DFT results

Q: What does r²SCAN+rVV10 give for the reaction O-H* + Hf(NMe2)4 → O-Hf(NMe2)3* + HNMe2 (Hf(NMe2)4 = tetrakis(dimethylamido)hafnium) at a full inhibitor layer of hexamethyldisilazane (bound by SiMe3(NHSiMe3) + H* → SiC3H9* + SiC3H11N; 2.5 per nm²) on OH-terminated amorphous HfO2 (6.7 OH nm⁻²) (supercell area of 1.19 nm²) (remark: one patch of a glass that a learned potential made)?
A: The reacting H-N distance at the transition state is 1.51 Å, the reacting Hf-O distance at the transition state is 2.25 Å, the reacting O-H distance at the transition state is 1.09 Å and the reacting Hf-N distance at the transition state is 2.23 Å.

Q: What does r²SCAN+rVV10 give for the reaction N-H* + HfCp(NMe2)3 → N-Hf(C5H5)(NMe2)2* + HNMe2 (HfCp(NMe2)3 = (cyclopentadienyl)tris(dimethylamido)hafnium) at a full inhibitor layer of acetic acid (bound by AcOH + NH2* → C2H3O2* + NH3; 4.3 per nm²), less one molecule per cell, on amorphous Si3N4, surface groups: 4.3 NH2/nm² + 4.3 NH/nm² (supercell area of 1.16 nm²) (remark: one patch of a glass that a learned potential made; the slab has a lower form)?
A: The reacting H-N distance at the transition state (shorter of two) is 1.18 Å, the reacting H-N distance at the transition state (longer of two) is 1.54 Å, the reacting Hf-N distance at the transition state (shorter of two) is 2.21 Å and the reacting Hf-N distance at the transition state (longer of two) is 3.72 Å.